Calculated properties

compound  space group  method  remark  energy of mixing from Ca4Sc6O13 and Ca4Ga6O13 in the I-43m structure [meV/atom]
Ca4Sc2Ga4O13  No. 121  TM  doubtful: the cell isn't fully relaxed  4.488